Computed values

When the (20$\bar{1}$) facet of Hf$_{2}$TiN$_{2}$ (C2/m) is calculated with r2SCAN, the work function is 3.07 eV.

We ran PBEsol on the (310) surface of A15 Mo3Sn (Pm-3n) and found that its work function is 4.35 eV.